Simulation summary

Formula, Symmetry, Case, Theory, Result
NaInSe2, I4_1/amd, -, DD-r2SCANH with spin-orbit coupling, computed band gap Eg 1.77 eV
CaMg3Te4, R-3m, -, r2SCAN+rVV10, shear modulus 32 GPa; Young's modulus (Y) 78 GPa
GaSi3, Pmma, -, r2SCAN, average volume per atom 19.6 Å^3/atom
magnesium diarsenate (Mg2As2O7), Fd-3m, -, HSE06, computed band gap Eg 2.55 eV
Nb2V4InSn, P4/mmm, -, r2SCAN, average volume per atom 16.8 Å^3/atom
Sr2B, P2/m, -, r2SCAN, calculated density 2.73 g/cc; cohesive energy 3.42 eV per atom; total DOS at the Fermi energy 0.35 per eV per atom
TeS2, C2, (100) surface, r2SCAN+rVV10, surface energy σ 0.16 J m⁻²
LiYCu2As2, P-3m1, -, r2SCAN+U, calculated density 6.25 g/cc; total DOS at the Fermi energy 0.03 per eV per atom
Zn2AlO2(AsO4), P2_1/m, -, r2SCAN+rVV10, average volume per atom 10.3 Å^3/atom
MgB12H9, P-3m1, -, r2SCAN, net magnetic moment μ 0.00 μB/atom
RhSiSb, C2/m, -, r2SCAN+rVV10, average volume per atom 19.0 Å^3/atom
Ca3CSe, Cm, -, r2SCAN, enthalpy of formation -0.98 eV per atom
Ag(BF4)F, P4/n, -, HSE06, computed band gap Eg 2.81 eV
Na2Hg2O2(O2), P-1, -, G0W0 from r2SCAN, "smallest direct energy gap from single-shot GW with r²SCAN orbitals and eigenvalues 1.88 eV; Eg,dir − Eg (G0W0 on r2SCAN) 0.00 eV"
Ta2RhZn, P4/mmm, -, r2SCAN, enthalpy of formation -0.36 eV per atom
AgFeSiO4, I-4, -, r2SCAN+U, maximum local magnetic moment 3.81 μB; magnetic polarization J 0.00 T; energetic preference for ferromagnetism over the lowest-lying alternative ordering -6 meV per magnetic atom
RaOs2O6, P-1, -, r2SCAN, computed band gap Eg 0.33 eV
Cu2Ge2MoTe5, P-1, -, r2SCAN+rVV10, enthalpy of formation -0.12 eV per atom
MoSi, P2_13, -, r2SCAN, net magnetic moment μ 0.00 μB/atom
FeCuAl2, P4/mmm, -, r2SCAN, average volume per atom 12.4 Å^3/atom
Hf2N2S, Immm, -, HSE06, enthalpy of formation -1.84 eV per atom
TiTa2AgZnSn2Ge, P4, -, r2SCAN, calculated density 10.05 g/cc; formation energy ΔEcp relative to the most competing phases 109 meV/atom; cohesive energy 4.57 eV per atom; total DOS at the Fermi energy 0.40 per eV per atom
gallium(II) oxide (GaO), P4_2/m, -, r2SCAN+rVV10, average volume per atom 16.5 Å^3/atom
Li2Zn2GeO5, Pnma, no spin, r2SCAN, average volume per atom 11.2 Å^3/atom
In10SnS14(10-2) surface, Pm, -, r2SCAN+rVV10, surface energy σ 0.53 J m⁻²
Lu3CuO5, P31m, -, r2SCAN, computed band gap Eg 2.47 eV
Pb3Fe4O9, R-3, -, r2SCAN+U, average volume per atom 17.1 Å^3/atom
Ca2VO4, Pbca, -, HSE06, computed minimum direct band gap 2.73 eV; calculated density 3.83 g/cc; formation energy ΔEcp relative to the most competing phases 17 meV/atom
hexaboron monoxide (B6O), Cmcm, -, r2SCAN, enthalpy of formation -0.75 eV per atom
Fe3Sb7O14Br2, R3, -, r2SCAN+U+rVV10, average volume per atom 18.2 Å^3/atom
Mn2AuAl, F-43m, -, r2SCAN, maximum local magnetic moment 3.88 μB; magnetic polarization J 0.00 T; absolute value of the spin polarization at EF 3 %; energetic preference for ferromagnetism over the lowest-lying alternative ordering -270 meV per magnetic atom
RaTl2GePo4(110) surface, P-42_1c, -, r2SCAN, surface energy σ 0.18 J m⁻²